r²SCAN-L gives Pd1 Ta3 Zn2 [No. 123] a mean atomic volume of 16.0 Å^3/atom.
PET-MAD-S 1.6 (machine-learned potential) predicts that Ba2CaNbO6 [C2/m] has a mean atomic volume of 15.4 Å^3/atom.
optB88-vdW gives Mo1 Ru5 [No. 189] a mean atomic volume of 14.3 Å^3/atom.
r2SCAN gives Ag2 Ge1 O3 [No. 9] a mean atomic volume of 14.9 Å^3/atom.